Within BLYP, Ba2CoIr3As4 (C222, orthorhombic) (remark: doubtful: it includes the strain energy of another functional's geometry) is found to have an energy of mixing from BaIr2As2 and BaCo2As2 in the I4/mmm structure of -8.391 meV/atom.